compound & space group & case & method & ⟨σ_∥⟩ (tension positive) [GPa] \\
\hline
K3TeO3F3 & R3 & +3% biaxial strain in the (0001) plane, other dimensions held & PBEsol & 2.405 \\
CaPdBN & P4/nmm & +3% biaxial strain in the (110) plane & HSE06 & 6.961 \\